At the PBEsol level, the (001) surface of TiO2 (Pnma) (18.0 Å film) shows an average nearest-neighbour interatomic distance of 1.832 Å, a film thickness (nucleus to nucleus) of 16.86 Å and a minimum nearest-neighbour distance of 1.771 Å.
At the r²SCAN level, a (110)-oriented InSb surface (9.2 Å film) shows an average nearest-neighbour interatomic distance of 2.826 Å, a film thickness (nucleus to nucleus) of 7.580 Å and a minimum nearest-neighbour distance of 2.813 Å.
According to PBEsol, a (001)-oriented Al4Ni3 surface (#12) (9.0 Å film) has an average nearest-neighbour interatomic distance of 2.375 Å, a film thickness (nucleus to nucleus) of 7.389 Å and a minimum nearest-neighbour distance of 2.340 Å.
According to PBE, a (010)-oriented VTiSi4 surface (#13) (16.9 Å film) has an average nearest-neighbour interatomic distance of 2.507 Å, a film thickness (nucleus to nucleus) of 14.90 Å and a minimum nearest-neighbour distance of 2.476 Å.
At the PBEsol level, a (10-10)-oriented HfN surface (#194) (5.4 Å film) shows an average nearest-neighbour interatomic distance of 2.159 Å, a film thickness (nucleus to nucleus) of 3.986 Å and a minimum nearest-neighbour distance of 2.140 Å.
At the PBE level, a (11-20)-oriented Pb2SSe surface (#166) (4.3 Å film) shows an average nearest-neighbour interatomic distance of 2.763 Å, a film thickness (nucleus to nucleus) of 1.955 Å and a minimum nearest-neighbour distance of 2.730 Å.
According to PBEsol, a (100)-oriented TiHfGe2Si2 surface (#5) (4.3 Å film) has an average nearest-neighbour interatomic distance of 2.503 Å, a film thickness (nucleus to nucleus) of 2.628 Å and a minimum nearest-neighbour distance of 2.435 Å.
At the r²SCAN level, the (110) surface of LaIrP (I41md) (4.4 Å film) shows an average nearest-neighbour interatomic distance of 2.455 Å, a film thickness (nucleus to nucleus) of 3.018 Å and a minimum nearest-neighbour distance of 2.208 Å.
According to PBEsol, a (0001)-oriented α-Ga2O3 surface (13.4 Å film) has an average nearest-neighbour interatomic distance of 1.895 Å, a film thickness (nucleus to nucleus) of 11.38 Å and a minimum nearest-neighbour distance of 1.779 Å.
At the PBEsol level, a sheet of GaIn2Al3Te2Se4 shows an average nearest-neighbour interatomic distance of 2.525 Å, a z_max − z_min of the atomic positions of 5.387 Å, a cell parameter a of 3.925 Å, a b-axis lattice constant of 20.34 Å, a mean nearest-neighbour (NN) distance of indium for a coordination number of 4 of 2.689 Å and a mean nearest-neighbour (NN) distance of aluminum for a coordination number of 4 of 2.560 Å.
According to PBEsol, the (10-10) surface plane of cinnabar (HgS) (#154) (4.8 Å film) has an average nearest-neighbour interatomic distance of 2.485 Å and a minimum nearest-neighbour distance of 2.485 Å.
According to PBEsol, a (11-20) film of AlScN2 (about 8 Å thick ({110} on the underlying cubic axes), with In for the outermost Al) has an average nearest-neighbour interatomic distance of 2.084 Å, a z_max − z_min of the atomic positions of 6.335 Å and a substituent–host NN distance in the slab of 2.178 Å.
According to PBE, a (100)-oriented SnNiTi2 surface (#40) (6.8 Å film) has an average nearest-neighbour interatomic distance of 2.595 Å, a film thickness (nucleus to nucleus) of 5.215 Å and a minimum nearest-neighbour distance of 2.473 Å.
According to PBEsol, a (100)-oriented D022 Al3Nb surface (7.7 Å film) has an average nearest-neighbour interatomic distance of 2.685 Å, a film thickness (nucleus to nucleus) of 5.764 Å and a minimum nearest-neighbour distance of 2.654 Å.
According to r²SCAN, the (110) surface of TlPbI3 (Cmcm) (13.1 Å film) has an average nearest-neighbour interatomic distance of 3.181 Å, a film thickness (nucleus to nucleus) of 11.95 Å and a minimum nearest-neighbour distance of 3.032 Å.
According to PBEsol, a (0001) film of Al2O3 (about 9 Å thick, with Ga for the outermost Al) has an average nearest-neighbour interatomic distance of 1.821 Å, a z_max − z_min of the atomic positions of 6.894 Å and a substituent–host NN distance in the slab of 1.764 Å.
According to PBEsol, a (11-20)-oriented Al2NP surface (#166) (6.3 Å film) has an average nearest-neighbour interatomic distance of 2.012 Å, a film thickness (nucleus to nucleus) of 6.253 Å and a minimum nearest-neighbour distance of 1.880 Å.
At the PBEsol level, the (001) surface of rock-salt CsCl (Fm-3m) (6.9 Å film) shows an average nearest-neighbour interatomic distance of 3.359 Å, a film thickness (nucleus to nucleus) of 3.407 Å and a minimum nearest-neighbour distance of 3.359 Å.
At the PBE level, a (110)-oriented Hf2MgN3I surface (#123) (11.2 Å film) shows an average nearest-neighbour interatomic distance of 2.304 Å, a film thickness (nucleus to nucleus) of 11.71 Å and a minimum nearest-neighbour distance of 2.112 Å.
At the PBEsol level, a (100)-oriented WNb surface (#65) (6.4 Å film) shows an average nearest-neighbour interatomic distance of 2.642 Å, a film thickness (nucleus to nucleus) of 4.756 Å and a minimum nearest-neighbour distance of 2.608 Å.
According to PBE, a (110)-oriented Al2CuCo surface (#67) (8.5 Å film) has an average nearest-neighbour interatomic distance of 2.452 Å, a film thickness (nucleus to nucleus) of 6.706 Å and a minimum nearest-neighbour distance of 2.392 Å.
At the PBE level, a (110)-oriented AlAs surface (12.2 Å film) shows an average nearest-neighbour interatomic distance of 2.463 Å, a film thickness (nucleus to nucleus) of 10.60 Å and a minimum nearest-neighbour distance of 2.446 Å.
At the PBEsol level, the (11-20) surface of BaHfN2 (R3m) (7.3 Å film) shows an average nearest-neighbour interatomic distance of 2.125 Å, a film thickness (nucleus to nucleus) of 6.282 Å and a minimum nearest-neighbour distance of 1.949 Å.
According to PBEsol, a (110)-oriented Cu surface (6.3 Å film) has an average nearest-neighbour interatomic distance of 2.454 Å, a film thickness (nucleus to nucleus) of 4.883 Å and a minimum nearest-neighbour distance of 2.441 Å.
At the PBE level, a (100)-oriented Ni2CaSi2 surface (#139) (6.0 Å film) shows an average nearest-neighbour interatomic distance of 2.405 Å, a film thickness (nucleus to nucleus) of 4.142 Å and a minimum nearest-neighbour distance of 2.218 Å.
At the PBEsol level, a (010)-oriented WTaGeSi3 surface (#38) (9.2 Å film) shows an average nearest-neighbour interatomic distance of 2.586 Å, a film thickness (nucleus to nucleus) of 7.460 Å and a minimum nearest-neighbour distance of 2.481 Å.
At the PBEsol level, the (11-20) surface of InGa2Al2As5 (R3m) (4.1 Å film) shows an average nearest-neighbour interatomic distance of 2.421 Å, a film thickness (nucleus to nucleus) of 2.886 Å and a minimum nearest-neighbour distance of 2.396 Å.
According to PBEsol, the (001) surface of rock-salt HfC (Fm-3m) (11.5 Å film) has an average nearest-neighbour interatomic distance of 2.267 Å, a film thickness (nucleus to nucleus) of 9.251 Å and a minimum nearest-neighbour distance of 2.217 Å.
At the PBE level, a (010)-oriented PdTeSe surface (#12) (5.9 Å film) shows an average nearest-neighbour interatomic distance of 2.549 Å, a film thickness (nucleus to nucleus) of 3.732 Å and a minimum nearest-neighbour distance of 2.465 Å.
At the PBEsol level, the (100) surface of orthorhombic ZnGeN2 (Pna21) (8.2 Å film) shows an average nearest-neighbour interatomic distance of 1.834 Å, a film thickness (nucleus to nucleus) of 6.596 Å and a minimum nearest-neighbour distance of 1.755 Å.
At the PBEsol level, the (11-20) surface of Hf4CN3 (R-3m) (6.4 Å film) shows an average nearest-neighbour interatomic distance of 2.142 Å, a film thickness (nucleus to nucleus) of 4.808 Å and a minimum nearest-neighbour distance of 2.112 Å.
According to PBE+D3(BJ), a sheet of 3R-NbSe2 (R3m) (1 layer) has an average nearest-neighbour interatomic distance of 2.601 Å, a z_max − z_min of the atomic positions of 3.369 Å and a cell parameter a of 3.434 Å.